Calculated properties

Calculations on a Bi-on-Al antisite defect in Bi₂Al₄O₉ (Pbam, no. 55) (Wyckoff site 4e at 0, 0, 0.26, growth conditions giving the lowest defect formation energy) with r2SCAN with HSE06 band edges (remark: further charges may be stable) yield an energy of formation for net charge +2 with the electron chemical potential at the VBM of -0.96 eV and an energy of formation for net charge +1 with the electron chemical potential at the VBM of 1.09 eV.